DFT results

We ran r²SCAN+SOC on a neutral Ti interstitial in Sc14HfTi [Amm2] (32-atom cell, from the pure elements) (remark: doubtful: it includes the strain energy of another functional's geometry) and found that its ΔEf is 1.0 eV.
When a Nb_i⁰ center in yttrium tantalum niobium silicide (Y2TaNbSi2) [No. 115] (24-atom supercell, referenced to the pure elements) is calculated with SevenNet-l3i5 (machine-learned potential), the ΔEf is 3.5 eV.
We ran DFT (LDA) on an Al_Cr⁰ center in Cr-Al compound CrAl [No. 74] (36-atom host supercell, Al-rich regime) (remark: doubtful: it includes the strain energy of another functional's geometry) and found that its ΔEf is 0.6 eV.
When a V_O⁰ center (2-fold site) in manganese copper oxide (MnCu2O5) [No. 12] (32-atom supercell, referenced to the pure elements) is calculated with DFT-PBEsol (remark: doubtful), the ΔEf is 3.1 eV.
We ran DFT-HSE06 on an Ag_Mg⁰ center (site 2 of 2) in Mg-Ag-In compound Mg3AgIn12 [No. 123] (32-atom supercell, referenced to the pure elements) (remark: doubtful: it includes the strain energy of another functional's geometry) and found that its ΔEf is 0.4 eV.
We ran DFT-PBEsol on a Mn_Fe⁰ center in Mn-Fe-Ni compound MnFeNi2 [No. 123] (32-atom supercell, referenced to the pure elements) and found that its ΔEf is -0.2 eV.
We ran DFT-HSE06 on a neutral Ni vacancy (site 2 of 2) in Ti6Ni7Al16 [Fm-3m] (29-atom cell, from the pure elements) (remark: doubtful: it includes the strain energy of another functional's geometry) and found that its ΔEf is 2.7 eV.
When a neutral N vacancy (site 3 of 4) in Zr7TiN8 [P4/mmm] (32-atom cell, from the pure elements) is calculated with DFT-HSE06 (remark: doubtful: it includes the strain energy of another functional's geometry), the ΔEf is 3.0 eV.